Formula; System; Functional; Remark; Result
wurtzite ZnO with Li on 25% of the cation sites and In on 25% of the cation sites; stress-free, one quasi-random Zn24Li12In12O48 cell, single domain; DFT-PBEsol; "not checked against measurements; the gap is narrow, which makes responses unsure"; "piezoelectric constant e33 1.74 C/m²; piezoelectric constant e31 -0.66 C/m²; piezoelectric constant e15 -0.52 C/m²; piezoelectric constant e31,f of a clamped film -1.88 C/m²"
thermal ALD of Mo on Mo(110) using Mo(PF3)6 and CH3CH2OH; doses: 10 Pa for 2 s then 100 Pa for 10 s, with 5 s purges; a mean-field microkinetic model on rev-vdW-DF2 (worse than guessing on published processes); "this model missed its lab check; no growth of Mo, with solid C favoured; that may be false, as this functional puts deposition too far uphill"; "net Mo growth per cycle (200 °C) 0.00 atoms/nm²; net Mo growth per cycle (300 °C) 0.00 atoms/nm²; net Mo growth per cycle (400 °C) 0.00 atoms/nm²"
aluminum nitride; Y at the Al position adjacent to a vacant Al site, total magnetization (μB): 2 for q = +1, 3 for q = 0, metastable minimum for q = 0; HISS; the same atoms are lower as another defect; "mass-weighted displacement ΔQ between the charge states (+1/0) 2.13 amu^½ Å; largest displacement of an atom between the charge states (+1/0) 0.23 Å"
gaseous ScCp3; name: tris(cyclopentadienyl)scandium; ωB97X-D3(BJ); -; zero-point energy 6.956 eV
the gas-phase dissociative ionization e⁻ + cyclohexene → C6H9 (SMILES [CH]1C=CCCC1) + H⁺ + 2 e⁻; -; B2GP-PLYP-D3(BJ)//ωB97X-D3(BJ); this method's mean absolute error is over its lab check's limit; thermochemical threshold energy at 0 K 17.07 eV
tetragonal (P42/nmc) HfO2 with Ba on 3.12% of the cation sites and compensating vacancies on 1.56% of the O sites; clamped to the polar phase's (111) plane at -1% biaxial strain, in its own lowest orientation, one quasi-random Hf31BaO63 cell; r2SCAN+rVV10; "this method missed its lab check; the tetragonal cell is distorted, and is tetragonal only on average"; energy relative to the polar Pca21 film 51.4 meV per formula unit
HF attack on a GeH2(OH)-TeGeH3 cluster representing GeTe with Ge–Te bond rupture in aqueous medium; 3 additional explicit water molecules, 1 M etchant, associative mechanism; ωB97M-V/SMD//B3LYP-D4; "this method missed its lab check; the change with temperature is unreliable"; "Gibbs energy barrier at 80 °C (largest rise from the reactants or any minimum reached first) 74.2 kJ/mol; log10 of the Eyring rate per bond in s⁻¹ (80 °C, 1 mol/L of etchant) 1.9"
amorphous In-Ga oxide (In:Ga = 3:1); "O atom (bonded to 3 In and 1 Ga; 3.65 Å from the defect) at interstitial H (charge +1; as a hydroxyl; nearest metals Ga at 2.5 Å, In at 2.7 Å, Ga at 2.9 Å, Ga at 3.2 Å and In at 3.2 Å)"; DFT (r2SCAN); "not checked against measurements; a learned potential made the glass; without the cell's charged background, about 0.2 eV higher per unit of positive charge; with the core hole its sign may differ"; "initial-state O 1s binding-energy shift (relative to its element's mean in the defect-free film) 0.71 eV; initial-state O 1s binding-energy shift (relative to the same atom without the defect) 0.06 eV"